DFT results

Pb2CGe [R3m], +5.4% shear strain between [0001] and [1-100] | DFT (PBEsol) | mean distance to the nearest neighbour: 2.404 Å | shortest distance from Pb to its first shell of neighbours: 2.277 Å | longest distance from Pb to its first shell of neighbours: 2.439 Å
CuAsSe2 [R3m, No. 160], on the lattice of CuPSe2 | DFT (PBE) | mean distance to the nearest neighbour: 2.412 Å | mean distance from the As site to its 4 nearest neighbours: 2.481 Å
ordered HfS0.5Se1.5, isolated sheet | DFT-LDA | mean distance to the nearest neighbour: 2.569 Å | height between the outermost atoms: 3.161 Å | lattice constant a: 3.649 Å | lattice constant b: 6.314 Å | mean distance from the Hf site to its 6 nearest neighbours: 2.604 Å
ordered Sn0.25Si0.75 [P3m1, No. 156], +3% shear strain between [11-20] and [0001] | r2SCAN meta-GGA | mean distance to the nearest neighbour: 2.432 Å | shortest distance from Sn to its first shell of neighbours: 2.513 Å | longest distance from Sn to its first shell of neighbours: 2.712 Å
δ-AuSn [P63/mmc], -4.5% biaxial strain in the (11-20) plane, other dimensions held | DFT (PBEsol) | mean distance to the nearest neighbour: 2.710 Å | shortest distance from Sn to its first shell of neighbours: 2.776 Å | longest distance from Sn to its first shell of neighbours: 2.785 Å
CdSnO2 [P4/nmm, No. 129] | rev-vdW-DF2 | mean distance to the nearest neighbour: 2.241 Å | lattice constant a: 4.053 Å | mean distance from the Cd site to its 4 nearest neighbours: 2.223 Å
Ir5B4 [P6_3/mmc, No. 194], +3% biaxial strain in the (0001) plane, other dimensions held | DFT (PBEsol) | mean distance to the nearest neighbour: 2.180 Å | shortest distance from B to its first shell of neighbours: 2.109 Å | longest distance from B to its first shell of neighbours: 2.507 Å
ZrNiSi2 [Pmn2_1, No. 31], -1.5% biaxial strain in the (010) plane, other dimensions held | DFT (PBEsol) | mean distance to the nearest neighbour: 2.418 Å | shortest distance from Ni to its first shell of neighbours: 2.325 Å | longest distance from Ni to its first shell of neighbours: 2.569 Å